Simulation summary

Compound & Space group & System & Method & Result \\
\hline
LiScF4 & #88 & temperature: 300 & HSE & lattice thermal conductivity in its best direction at 300 K by the Boltzmann equation in HSE06 4.48 W/(m K); mean lattice thermal conductivity with one isotope of each element at 300 K by the Boltzmann equation in HSE06 4.46 W/(m K); share of the heat-carrying phonons' scattering that is by four-phonon collisions at 300 K by the Boltzmann equation in HSE06 8.0 %; free path beyond which half of the heat is carried at 300 K by the Boltzmann equation in HSE06 8.6 nm; lattice thermal conductivity along a at 300 K by the Boltzmann equation in HSE06 4.48 W/(m K); lattice thermal conductivity along b at 300 K by the Boltzmann equation in HSE06 4.48 W/(m K) \\
Mg3TeSe2 & #9 & - & r2SCAN+rVV10 & lattice thermal conductivity along a at 300 K by the Boltzmann equation in r2SCAN 10.02 W/(m K); lattice thermal conductivity along b at 300 K by the Boltzmann equation in r2SCAN 8.75 W/(m K); lattice thermal conductivity along c at 300 K by the Boltzmann equation in r2SCAN 10.27 W/(m K); free path beyond which half of the heat is carried at 300 K by the Boltzmann equation in r2SCAN 112.7 nm; mean lattice thermal conductivity with one isotope of each element at 300 K by the Boltzmann equation in r2SCAN 10.13 W/(m K); share of the heat-carrying phonons' scattering that is by four-phonon collisions at 300 K by the Boltzmann equation in r2SCAN 13.8 % \\